Calculated properties

Compound & Case & Functional & Remark & Log10 of the uptake rate on H-terminated SiGe over that on SiOCH (250 °C) & Log10 of the uptake rate on H-terminated SiGe over that on SiOCH (350 °C) \\
\hline
Si0.5Ge0.5(100)-(2×1), with one H on each dimer atom versus methylated amorphous SiO2 (a model of SiOCH), with 2.8 Si-CH3 and 1.4 OH per nm² & initial uptake of bis(ethylcyclopentadienyl)ruthenium with no inhibitor, precursor at 10 Pa & transition-state theory on r²SCAN+rVV10 (no better than guessing on published processes) & this method missed its lab check on sticking probabilities; first steps on ideal surfaces, not a film's selectivity; one patch of a glass that a learned potential made; the slab may have a lower form; this approach missed its lab check on selectivity; uptake on SiOCH may be too high & 1.0 & 0.2 \\